Calculated properties

Task: estimate the AM05 result for monoclinic NaAlSnTe$_2$Se$_2$ [No. 5].
Answer: energy of mixing from NaAlSnSe4 and NaAlSnTe4 in the I-4 structure -0.754 meV/atom